Simulation summary

Sr3Al2Ge2 (space group Immm), r2SCAN structure, axes a < b < c by HSE06 + Boltzmann transport with a constant relaxation time (remark: the same calculation in r2SCAN missed its lab check on Hall coefficients for a constant mean free path; so anisotropic that a polycrystal's value can lie far from the mean) -> 295 K ordinary Hall coeff. (low field, B along a, − for electrons, + for holes) 6.07 ×10⁻¹⁰ m³/C, weak-field ordinary Hall coefficient at 295 K with the magnetic field along the b axis 1.02 ×10⁻¹⁰ m³/C, low-field ordinary Hall coefficient RH at 295 K for B ∥ c 5.38 ×10⁻¹⁰ m³/C, orientation-averaged normal Hall coefficient at 295 K (low field, negative for n-type conduction) 4.16 ×10⁻¹⁰ m³/C
cubic Pt3O4 (space group Pm-3n, no. 223), after r2SCAN structural relaxation by HSE06 + Boltzmann transport with a constant mean free path (remark: the same calculation in r2SCAN missed its lab check) -> ordinary Hall effect (OHE) coefficient at 295 K (weak field, negative for electrons) 0.977 ×10⁻¹⁰ m³/C
cubic CdCu2Zr (space group Fm-3m, no. 225) by RPBE + Boltzmann transport with electron-phonon scattering (remark: the same calculation in r2SCAN missed its lab check on Hall coefficients for a constant mean free path) -> ordinary Hall effect (OHE) coefficient at 295 K (weak field, negative for electrons) 1.93 ×10⁻¹⁰ m³/C, 295 K carrier Hall mobility (phonon scattering only) 11 cm² V⁻¹ s⁻¹
SrAu2Si2 (space group I4/mmm), r2SCAN structure by PBEsol + Boltzmann transport with a constant relaxation time (remark: the same calculation in r2SCAN missed its lab check on Hall coefficients for a constant mean free path) -> 295 K ordinary Hall coeff. (low field, B along a, − for electrons, + for holes) 0.576 ×10⁻¹⁰ m³/C, low-field ordinary Hall coefficient RH at 295 K for B ∥ c -0.853 ×10⁻¹⁰ m³/C, orientation-averaged normal Hall coefficient at 295 K (low field, negative for n-type conduction) 0.099 ×10⁻¹⁰ m³/C
tetragonal Ga2Hf (space group I41/amd, no. 141), after r2SCAN structural relaxation by r2SCAN + spin-orbit coupling + Boltzmann transport with a constant relaxation time (remark: the same calculation in r2SCAN missed its lab check on Hall coefficients for a constant mean free path; a component's sign depends on the scattering that is assumed) -> 295 K ordinary Hall coeff. (low field, B along a, − for electrons, + for holes) 1.03 ×10⁻¹⁰ m³/C, low-field ordinary Hall coefficient RH at 295 K for B ∥ c -2.46 ×10⁻¹⁰ m³/C, orientation-averaged normal Hall coefficient at 295 K (low field, negative for n-type conduction) -0.129 ×10⁻¹⁰ m³/C
LaRhSn (space group P-62m), r2SCAN structure by LAK + Boltzmann transport with a constant relaxation time (remark: the same calculation in r2SCAN missed its lab check on Hall coefficients for a constant mean free path) -> 295 K ordinary Hall coeff. (low field, B along a, − for electrons, + for holes) -1.27 ×10⁻¹⁰ m³/C, low-field ordinary Hall coefficient RH at 295 K for B ∥ c 7.59 ×10⁻¹⁰ m³/C, orientation-averaged normal Hall coefficient at 295 K (low field, negative for n-type conduction) 1.69 ×10⁻¹⁰ m³/C
L12 Pt3Zr, after r2SCAN structural relaxation by r2SCAN + spin-orbit coupling + Boltzmann transport with a constant relaxation time (remark: the same calculation in r2SCAN missed its lab check on Hall coefficients for a constant mean free path; the mean Hall coefficient's sign depends on the scattering that is assumed) -> ordinary Hall effect (OHE) coefficient at 295 K (weak field, negative for electrons) 28.2 ×10⁻¹⁰ m³/C
LaAu2 (space group P6/mmm) by RPBE + Boltzmann transport with electron-phonon scattering (remark: the same calculation in r2SCAN missed its lab check on Hall coefficients for a constant mean free path; the lattice has imaginary phonons at 295 K in one or more functionals; the phonons aren't converged) -> 295 K ordinary Hall coeff. (low field, B along a, − for electrons, + for holes) 0.393 ×10⁻¹⁰ m³/C, low-field ordinary Hall coefficient RH at 295 K for B ∥ c 0.179 ×10⁻¹⁰ m³/C, orientation-averaged normal Hall coefficient at 295 K (low field, negative for n-type conduction) 0.322 ×10⁻¹⁰ m³/C, Hall mobility μH limited by electron-phonon scattering (T = 295 K, from orientationally averaged quantities) 0.95 cm² V⁻¹ s⁻¹
rhombohedral Mo6LaS8 (space group R-3, no. 148), after r2SCAN structural relaxation by HSE06 + Boltzmann transport with a constant mean free path (remark: the same calculation in r2SCAN missed its lab check; so anisotropic that a polycrystal's value can lie far from the mean) -> 295 K ordinary Hall coeff. (low field, B along a, − for electrons, + for holes) 10.3 ×10⁻¹⁰ m³/C, low-field ordinary Hall coefficient RH at 295 K for B ∥ c 26.7 ×10⁻¹⁰ m³/C, orientation-averaged normal Hall coefficient at 295 K (low field, negative for n-type conduction) 15.8 ×10⁻¹⁰ m³/C
orthorhombic Ir2SrB2 (space group Fddd, no. 70), r²SCAN geometry, a < b < c setting by PBEsol + Boltzmann transport with a constant relaxation time (remark: the same calculation in r2SCAN missed its lab check on Hall coefficients for a constant mean free path; the mean Hall coefficient's sign depends on the scattering that is assumed; so anisotropic that a polycrystal's value can lie far from the mean) -> 295 K ordinary Hall coeff. (low field, B along a, − for electrons, + for holes) 13.8 ×10⁻¹⁰ m³/C, weak-field ordinary Hall coefficient at 295 K with the magnetic field along the b axis -1.43 ×10⁻¹⁰ m³/C, low-field ordinary Hall coefficient RH at 295 K for B ∥ c -13.6 ×10⁻¹⁰ m³/C, orientation-averaged normal Hall coefficient at 295 K (low field, negative for n-type conduction) -0.419 ×10⁻¹⁰ m³/C
orthorhombic Sn4NiLu (space group Cmmm, no. 65), crystal structure from r2SCAN, cell edges a, c, b in order of increasing length by r2SCAN + spin-orbit coupling + Boltzmann transport with a constant relaxation time (remark: the same calculation in r2SCAN missed its lab check on Hall coefficients for a constant mean free path; a component's sign depends on the scattering that is assumed; so anisotropic that a polycrystal's value can lie far from the mean) -> 295 K ordinary Hall coeff. (low field, B along a, − for electrons, + for holes) 9.43 ×10⁻¹⁰ m³/C, weak-field ordinary Hall coefficient at 295 K with the magnetic field along the b axis -1.63 ×10⁻¹⁰ m³/C, low-field ordinary Hall coefficient RH at 295 K for B ∥ c 8.53 ×10⁻¹⁰ m³/C, orientation-averaged normal Hall coefficient at 295 K (low field, negative for n-type conduction) 5.44 ×10⁻¹⁰ m³/C
Hf5NiSn3 (space group P63/mcm), r2SCAN structure by HSE06 + Boltzmann transport with a constant relaxation time (remark: the same calculation in r2SCAN missed its lab check on Hall coefficients for a constant mean free path; a component's sign depends on the scattering that is assumed; so anisotropic that a polycrystal's value can lie far from the mean) -> 295 K ordinary Hall coeff. (low field, B along a, − for electrons, + for holes) -1.87 ×10⁻¹⁰ m³/C, low-field ordinary Hall coefficient RH at 295 K for B ∥ c -2.29 ×10⁻¹⁰ m³/C, orientation-averaged normal Hall coefficient at 295 K (low field, negative for n-type conduction) -2.01 ×10⁻¹⁰ m³/C